Au2Cu2SnBi (I4mm), Ni substituting for Au (next to 1 Au, 4 Bi, 4 Cu and 1 Sn), 1 in 10 by r²SCAN → density of electronic states g(E) within roughly 0.4 eV on either side of the Fermi level 0.336 states/eV per atom
CaLaPt₄Sn₂ (P6̄m2), In_Sn center, 1 in 8 by v2-sregTM → density of electronic states g(E) within roughly 0.4 eV on either side of the Fermi level 0.495 states/eV per atom
Ru2Si (Pnma), Ni substituting for Si, 1 in 8 by LDA → density of electronic states g(E) within roughly 0.4 eV on either side of the Fermi level 0.897 states/eV per atom
Pd₉PtSn₂ (P4/mmm), Pb_Sn center, 1 in 8 by HSE06 → density of electronic states g(E) within roughly 0.4 eV on either side of the Fermi level 0.538 states/eV per atom
tantalum disilicide (P3₂12), Sb_Ta center, 1 in 9 by r²SCAN → density of electronic states g(E) within roughly 0.4 eV on either side of the Fermi level 0.290 states/eV per atom
Cu₃NiSi₂Sr₂ (P3m1) by PBEsol → density of electronic states g(E) within roughly 0.4 eV on either side of the Fermi level 0.422 states/eV per atom
Al₃SnV₁₂ (Pmmm) by r2SCAN+SOC → density of electronic states g(E) within roughly 0.4 eV on either side of the Fermi level 1.250 states/eV per atom
Ba3Hf3AsP5 (Cm) by r²SCAN → density of electronic states g(E) within roughly 0.4 eV on either side of the Fermi level 0.151 states/eV per atom, Hill-averaged shear modulus G_H 47.76 GPa, Young's modulus (Voigt–Reuss–Hill average) 118.3 GPa, mixing energy relative to BaHfAs₂ and BaHfP₂ in the R3̄m structure 1.501 meV atom⁻¹, Voigt-Reuss-Hill Poisson ratio ν_VRH 0.238, polycrystalline longitudinal elastic wave velocity v_l 4.611 km/s
Co₃Ir₃W₂ (Amm2), Ag_Ir center (site 1 of 2), 1 in 12 by PBEsol → density of electronic states g(E) within roughly 0.4 eV on either side of the Fermi level 0.745 states/eV per atom, electron spin polarization in an energy window around E_F -3.53 %, net spin magnetisation per cell 3.61 μ_B, highest spin moment of any atom 0.799 μ_B
Mo2Ru4CuAl (R-3m) by HSE12 → density of electronic states g(E) within roughly 0.4 eV on either side of the Fermi level 0.092 states/eV per atom
C₃Hf₂V (I4/mmm), B_C center (next to 2 Hf and 4 V), 1 in 15 by HSE06 → density of electronic states g(E) within roughly 0.4 eV on either side of the Fermi level 0.190 states/eV per atom
Ge₃Ir₄La₂Si (C222), Ga_Ge center (4-fold site), 1 in 9 by TPSS → density of electronic states g(E) within roughly 0.4 eV on either side of the Fermi level 0.549 states/eV per atom
Zr8N7 (C2/m), S substituting for N (site 4 of 4), 1 in 14 by r²SCAN → density of electronic states g(E) within roughly 0.4 eV on either side of the Fermi level 0.367 states/eV per atom
Ca6Zn5Sn (Immm) by HISS → density of electronic states g(E) within roughly 0.4 eV on either side of the Fermi level 0.445 states/eV per atom
HfCoSi (Pnma) by r2SCAN+rVV10 → density of electronic states g(E) within roughly 0.4 eV on either side of the Fermi level 0.634 states/eV per atom
CLaSi₂Ta₂ (P4/mmm) by r2SCAN-L → density of electronic states g(E) within roughly 0.4 eV on either side of the Fermi level 0.530 states/eV per atom
MoNb₂Si₂ (P4/mbm) by PBEsol → density of electronic states g(E) within roughly 0.4 eV on either side of the Fermi level 0.632 states/eV per atom
As₂IrLaPd (P4/nmm), Sr_La center, 1 in 8 by r²SCAN → density of electronic states g(E) within roughly 0.4 eV on either side of the Fermi level 0.431 states/eV per atom
Al₂Mo₃W₃ (Pmm2), In_Al center (site 1 of 2), 1 in 8 by rev-vdW-DF2 → density of electronic states g(E) within roughly 0.4 eV on either side of the Fermi level 0.427 states/eV per atom
Ba3TaSn2O9 (P4/mmm), neutral Ba interstitial, 30-atom cell by HSE06 → density of electronic states g(E) within roughly 0.4 eV on either side of the Fermi level 0.146 states/eV per atom
ScSe₈Zr₄ (R3̄m), V_Se⁰ center (3-fold site), 26-atom cell by EV93 → density of electronic states g(E) within roughly 0.4 eV on either side of the Fermi level 0.540 states/eV per atom
BiMgPt₆ (P4/mmm) by HSEsol → density of electronic states g(E) within roughly 0.4 eV on either side of the Fermi level 0.415 states/eV per atom
Y2PtAl (P4/mmm), neutral Pt-on-Al antisite, 32-atom cell by PBEsol → density of electronic states g(E) within roughly 0.4 eV on either side of the Fermi level 0.525 states/eV per atom
AlCr₃ (Pm3̄n), In_Al center, 25% In by HSE06 → density of electronic states g(E) within roughly 0.4 eV on either side of the Fermi level 0.516 states/eV per atom